{"compound": "monoclinic InGaZnO4 (indium gallium zinc oxide)", "space_group": "No. 10", "system": "complex formed by a substitutional Sn impurity at the In site and a Ga vacancy (Sn_{In}–V_{Ga}), row-type Ga/Zn order, net charge -2, at the In position surrounded by 6 O between 2.17 and 2.23 Å away", "method": "r2SCAN", "remark": "such values missed their lab check, which had only other elements", "average change in zinc 2p binding energy from its perfect-crystal value for 2 atoms 2.9 Å from the defect center (initial-state approximation) [eV]": -0.82, "defect-induced change in the 2p binding energy of one gallium atom 4.0 Å from the center of the defect (initial-state model, relative to the perfect crystal) [eV]": -1.16, "average change in zinc 2p binding energy from its perfect-crystal value for 2 atoms 4.6 Å from the defect center (initial-state approximation) [eV]": -1.04}
{"compound": "ZnO (zinc(II) oxide)", "system": "substitutional Zr impurity at the Zn site (Zr_{Zn}), net charge +2 e", "method": "r2SCAN", "remark": "such values missed their lab check, which had only other elements", "average change in zinc 2p binding energy from its perfect-crystal value for 6 atoms 3.3 Å from the defect center (initial-state approximation) [eV]": 1.05, "average change in zinc 2p binding energy from its perfect-crystal value for 4 atoms 3.4 Å from the defect center (initial-state approximation) [eV]": 1.03}